Calculated properties

rVV10 gives a 2D sheet of SnKFI2 (P21/m, No. 11) (1 layer) an energy of cleavage of 0.32 J/m².
PET-OMat-S (machine-learned potential) predicts that Ru_Ca in K2NiF4-type dicalcium silicate (I4/mmm, No. 139) (1 in 10) has a substitution energy E_sub of 8.47 eV.